Calculated properties

1. Nb2N (space group P-31m), Cl trapped at a vacancy of Nb, Cl next to 5 Nb and 4 N, including the vacancy's formation, Cl taken from HCl with release of H2, removed Nb referred to the pure element: r2SCAN (remark: not checked against measurements) dissolution energy neglecting zero-point vibrations 3.77 eV, solution energy E_sol including zero-point energy 3.77 eV
2. In-Ga-Zn oxide (amorphous, 1:3:6 metal atomic ratio), O atom (bonded to 2 In and 2 Zn; 2.80 Å from the defect) at an O vacancy holding one H (charge +1; as H on metal; the missing O was bonded to 3 In and 1 Zn; nearest metals In at 2.2 Å, In at 2.5 Å, Zn at 2.5 Å, In at 2.5 Å and In at 3.0 Å): r2SCAN (remark: such values missed their lab check; a learned potential made the glass) ¹⁷O C_Q 2.84 MHz, EFG asymmetry parameter η 0.27
3. Ni3Si (space group Pm-3m), Re on Ni's site: r2SCAN (remark: not checked against measurements) solution energy of Re relative to bulk Re and bulk Ni 1.62 eV
4. Pca2₁ ZrO2 with Sc on 12.5% and W on 6.25% of the cation sites, unstressed, disorder represented by a single Zr26Sc4W2O64 quasirandom cell: PBEsol (remark: not checked against measurements) cell length a 5.250 angstrom, b-axis lattice constant 5.030 angstrom, lattice constant c 5.057 angstrom
5. gaseous Hf(OMe)4(OMe2)⁺, doublet, rearranged, cation of: (dimethyl ether)tetramethoxohafnium: ωB97X-D3(BJ) shortest Hf–O interatomic distance 1.911 angstrom
6. monoclinic ZrO2 (space group P21/c), Si on Zr's site next to interstitial O, charge -2, at a 3-fold site of O, C1 symmetry, local vibrational mode: the 3rd highest of 3: r2SCAN (remark: may lie within the host's longitudinal optical band) mode kinetic energy fraction on O at 1.67 Å from the defect's Si 0.27, mode kinetic energy fraction on O at 1.65 Å from the defect's Si 0.25, fractional contribution of the defect's silicon atom to the kinetic energy of the mode 0.25, mode kinetic energy fraction on O at 1.63 Å from the defect's Si 0.07, mode kinetic energy fraction on O at 1.68 Å from the defect's Si 0.02
7. the gas-phase protolysis WCl2F3 + HF → WClF4 + HCl: ωB97M-V//ωB97X-D3(BJ) transmission coefficient κ (Eckart tunneling, highest TS, 100 °C) 1, transmission coefficient κ (Eckart tunneling, highest TS, 200 °C) 1, transmission coefficient κ (Eckart tunneling, highest TS, 300 °C) 1, transmission coefficient κ (Eckart tunneling, highest TS, 400 °C) 1
8. pristine (010) facet of β-phase Ga2O3, etch step *Ga + *OH + HF(g) → *Ga-F + H2O(g) (HF turning OH into H2O; once the site has reacted with 1 HF), computational cell spanning 1.37 nm² in the surface plane: r²SCAN+rVV10 (remark: the surface is metastable, as it has a lower form; so low a frequency is only rough) lower bound on the wavenumber of the unstable (imaginary) mode at the TS 122 cm-1
9. ZrCp(NMe2)3 adsorbed on hydroxylated rutile SnO2(110), with 4.7 terminal OH and 4.7 bridging OH per nm², coverage 0.78 per nm², reacted: ZrC11H24N3 (with H from the surface, on O): rev-vdW-DF2//r²SCAN+rVV10 (remark: not checked against measurements; depends on the slab's thickness; other products may be lower) E_ads for reactive adsorption from the gas phase (negative if exothermic) -1.34 eV
10. gaseous Bi(SH)3, name: tris(sulfanyl)bismuth: binary-encounter-Bethe (BEB) theory on Hartree-Fock orbitals with an ωB97M-V threshold (remark: this method missed its lab check) σ_max (total electron-impact ionization) 16.6 Å²
11. the gas-phase dissociative ionization e⁻ + Co(vtms)(CO)(NO) → Co(vtms)(NO)⁺ + CO + 2 e⁻, vtms: vinyltrimethylsilane: B2GP-PLYP-D3(BJ)//ωB97X-D3(BJ) (remark: not checked against measurements; a ground state's spin is unsure) thermochemical onset at 0 K 8.37 eV
12. OsSi (space group Pm-3m), free-standing 2.29 nm thick (110) film, 11 atomic layers: PBEsol on rescaled r²SCAN geometries (remark: not checked against measurements) E − E_bulk per atom at 0 K 0.143 eV/atom, energy relative to bulk, normalised to the nominal surface area (T = 0 K) 2.06 J/m²
13. Pd2Si (palladium silicide) (space group P-62m, No. 189), Fe2P-type crystal, [-12-10] shear loading on (0001), cell otherwise free to relax: r2SCAN true shear stress at a shear strain of 1.4% 1.45 GPa, true shear stress at a shear strain of 3.5% 3.56 GPa, true shear stress at a shear strain of 7% 6.70 GPa, true shear stress at a shear strain of 10.5% 8.72 GPa, true shear stress at a shear strain of 12.2% 9.40 GPa, true shear stress at a shear strain of 14% 9.93 GPa
14. gas-phase formation of Mo(CH2CHCH2)3(SiH3) and CH3CHCH2 from Mo(CH2CHCH2)4 and SiH4 by silylation: PBE0-D3(BJ)//ωB97X-D3(BJ) (remark: not checked against measurements) ΔHr(T = 298 K) -9.0 kJ/mol
15. Hf-substituted NiAl(100) (Al-terminated, one Al → Hf, site depth 5.7 Å): RPBE on rescaled rev-vdW-DF2 geometries (remark: the same calculation in rev-vdW-DF2 missed its lab check on pure metals; the clean slab may be magnetic) energy to replace one aluminum atom with hafnium using the elemental solids as reservoirs 0.85 eV
16. reaction Al(hfac)(CH3)* → Al(CH3)* + hfac* on Al/Cu-terminated θ-CuAl2(101), hfac: hexafluoroacetylacetonate: harmonic transition-state theory on rev-vdW-DF2 (remark: this method missed its lab check on barriers; the surface itself rearranges; the saddle has no imaginary mode on a rigid slab) log10 kb (s⁻¹ per site, unit coverages) at 300 °C 9.3
17. polar orthorhombic (Pca21) Hf0.5Zr0.5O2 with Sr on 3.12% of the cation sites, compensating vacancies on 1.56% of the O sites and uncompensated vacancies on 1.56% of the O sites, stress-free, one quasi-random Zr16Hf15SrO62 cell, uniform polarization reversal through the tetragonal structure: r2SCAN (remark: the same calculation in r2SCAN+rVV10 missed its lab check; real films switch at far lower fields) Ec,int from the path's maximum slope, forward direction 9.9 MV/cm, backward intrinsic coercive field (maximum-slope estimate from the switching path) 7.4 MV/cm
18. α-quartz silica (space group P3221, No. 154), Sn incorporated on the Si sublattice adjacent to Cu at an interstitial site, charge +2, spin 1/2, about C1 symmetry, nucleus: Si with 4 O at 1.57 to 1.68 Å, 2.75 Å from the atom with the most spin: PBEsol on HSE06 geometries (remark: the isotropic part lacks core polarization) isotropic hyperfine constant a(²⁹Si) 4.67 MHz, anisotropic part b of the silicon-29 hyperfine interaction (where A∥ = a + 2b) -0.41 MHz
19. shorted Hf0.5Zr0.5O2-based FeCAP (Pca21 phase, (001) orientation) with CoSi2(001) electrodes terminated by silicon, 8 cation planes thick, ordered alloy, fluorite-type CoSi2 strained to fit the film, abrupt single-domain model, polarization counted from cubic fluorite, with 1/2 O removed for each outermost cation at its top interface, polarized away from the top interface: RPBE on r²SCAN+rVV10 geometries (remark: the same calculation in HSE06 missed its lab check; the electrode is strained by up to 5.1%) n-type SBH (polarization away from the interface) 1.59 eV, electron barrier height for polarization directed toward the interface 1.44 eV, Φp (P pointing away from the interface) 2.56 eV, φBp at the interface where P points from the film into the electrode 2.71 eV
20. alpha-alumina, Cl incorporated on the O sublattice adjacent to Zn incorporated on the Al sublattice, lowest-energy configuration for each charge state: r2SCAN (remark: not checked against measurements) algebraically smallest eigenvalue of Pij, the elastic dipole tensor, in the 0 charge state (positive if the crystal expands) 17.9 eV, second-largest principal component of the elastic dipole tensor for charge state 0 (positive if the defect expands the lattice) 25.3 eV, highest principal component of the elastic dipole tensor, P_max (charge state 0, positive for expansion of the host) 33.6 eV
21. 4H-SiC(0001) with one OH group on each top-layer Si, reaction O-H* + ZnEt2 → O-ZnEt* + C2H6 (first ligand exchange), calculated in a cell of 0.98 square nanometers: r²SCAN+rVV10 (remark: on the hexagonally stacked one of this polytype's two terraces) ZPE(TS) − ZPE(adsorbed reactants) -0.12 eV, ΔZPE‡ relative to the separated reactants -0.11 eV, zero-point vibrational energy (ZPVE) correction to the adsorption energy prior to reaction 0.01 eV, vibrational zero-point energy of the separated products relative to the separated reactants 0.01 eV
22. gas-phase reaction NiBr2 + SiH4 → NiHBr + SiH3Br: transition-state theory on CCSD(T)//PBE0-D3(BJ) (remark: not checked against measurements; the saddle lies below the separated products; the program warned about an electronic state; a large T1 diagnostic; oxidative addition wasn't searched) log10 of the rate per molecule in s⁻¹ at a co-reactant partial pressure of 100 Pa and 200 °C -4.1, log10 of the rate per molecule in s⁻¹ at a co-reactant partial pressure of 100 Pa and 300 °C -2.6, log10 of the rate per molecule in s⁻¹ at a co-reactant partial pressure of 100 Pa and 400 °C -1.5
23. interstitial hydrogen close to the interface of o-Hf0.5Zr0.5O2(100) with amorphous SiO2, o-Hf0.5Zr0.5O2, d = 6.2 Å from interface 2, coordinated by 1 O for q = +1 and by 1 Hf + 1 Zr for q = -1: r2SCAN (remark: one site in one model; a metastable level in HSE06; the H stays a proton, with its electrons on the stack's own atoms; its depth differs with its charge; the same calculation in HSE06 missed its lab check) (+1/0) charge transition level above the VBM of orthorhombic Hf0.5Zr0.5O2 4.40 eV
24. initially clean NiSi(010) (Pnma setting, b the shortest axis) after adsorption of 7.1 O/nm², simulation cell with a 1.13 nm² cross-section parallel to the surface: r²SCAN+rVV10 (remark: a rebuilt layer, which a real surface needn't reach; the starting surface has a lower form) number of back bonds broken in the simulation cell 33
25. one Cl atom on unsupported pristine monolayer WSe2 in the 1H phase: RPBE-D3(0) on r²SCAN+rVV10 geometries (remark: barely checked against measurements) Eb (most stable site, vs. free atom, positive when bound) 1.05 eV, formation energy at the deepest site with ½ Cl2 as reference 0.24 eV
26. amorphous SiC:H with a hydrogen content of 42 at.% (simulation cell Si40C44H60), reaction Si-Si + CH3OH → Si-OCH3 + H-Si of one molecule with one Si-Si bond, at a 2.4 Å bond chosen for low transition-state and product energies, attacked Si: 3 C + 1 Si, leaving Si: 3 C + 1 Si at 96°, 101° and 118° to the bond: r²SCAN on r²SCAN+rVV10 geometries (remark: not checked against measurements; the glass is a bond-switching model) reactant complex energy with respect to the isolated molecule and the empty glass -0.11 eV
27. bulk GaP (F-43m) in which 3.12% of the phosphorus sites are occupied by selenium (impurity density 7.7×10²⁰ cm⁻³), periodically doped with neutral impurities, r2SCAN cell parameters from before doping, excluding SOC: HSE06 on r²SCAN geometries (remark: this method missed its lab check) electron optical mass (pristine host, rigid-band model, same carrier concentration) 0.420 m₀, unscreened ħω_p (undoped host, rigid bands, same electron concentration) 1.59 eV
28. hydroxylated monoclinic HfO2(001) surface (7.6 bridging OH/nm²), C atom (in C9H21O3Ti; bonded to H, O and 2 C; one of 3 alike) of the adsorbed product of the step O-H* + Ti(OiPr)4 → O-Ti(OiPr)3* + iPrOH, surface coverage 0.95 nm⁻²: HSE06 ΔSCF on r²SCAN+rVV10 geometries (remark: its lab check passed, but had no case like this; the product may have lower forms) EB(C 1s) (adsorbate-free surface E_vac = 0, calibrated to one experimental line) 291.50 eV
29. N* on Ru(0001) with 5.9 pre-adsorbed CH3* per nm², 1.02 nm² of surface per periodic cell: RPBE//rev-vdW-DF2 (remark: the same calculation in rev-vdW-DF2 missed its lab check on clean surfaces) formation energy relative to NH3(g) and H2(g) 0.15 eV, change in adsorption energy relative to the clean surface (positive = weaker binding) 0.09 eV
30. uncovered (111) face of copper, C atom (bonded to 3 H and Si; one of 2 alike) of intact adsorbed SiMe2(OMe)2, surface coverage 1.14 nm⁻²: r²SCAN+rVV10 shortest C–H bond length 1.09 angstrom, max. C-H bond distance 1.10 angstrom, bonded C–Si distance 1.85 angstrom, height z (z = 0 at the top heavy atom of the adsorbate-free surface) 3.6 angstrom
31. the reaction Si2H6* → 2 SiH3* on Mo(321) precovered with 3.6 N(CH3)2 per nm², 1.11 nm² cell: harmonic transition-state theory on optB88-vdW//rev-vdW-DF2 (remark: the same calculation in rev-vdW-DF2 missed its lab check on clean surfaces' barriers; the layer rearranges into a higher form than its reference, and a lower one may exist; getting through the layer probably has a higher barrier; only an estimate, as no saddle converged) log10 of the reactive sticking coefficient at 300 °C, neglecting site blocking by the layer -3.8
32. reaction SiH2N(CH3)2* → N(CH3)2* + SiH2* on Mo/Si-terminated tetragonal MoSi2(110): harmonic transition-state theory on rev-vdW-DF2 (remark: this method missed its lab check on barriers) log10 of the forward rate coefficient in s⁻¹ at 200 °C 7.1, log10 of the forward rate coefficient in s⁻¹ at 300 °C 8.1, log10 of the forward rate coefficient in s⁻¹ at 400 °C 8.8, log10 kb (s⁻¹ per site, unit coverages) at 300 °C 6.2